Simulation summary

Q: What does r2SCAN ΔSCF on r2SCAN+rVV10 geometries give for an I atom (bonded to Ti) of intact adsorbed TiI4 on a-Al2O3 functionalized with OH at 7.2 groups/nm² (at a coverage of 0.90/nm²) (remark: its lab check passed, but had no case like this; one small patch, and a learned potential made the glass; the surface is metastable, as it has a lower form; partly dissociated, with a bond stretched by over 18%; a bond of the surface opens)?
A: The core-level I 3d5/2 binding energy (from the vacuum level of the adsorbate-free surface, calibrated to one measured line) is 623.35 eV.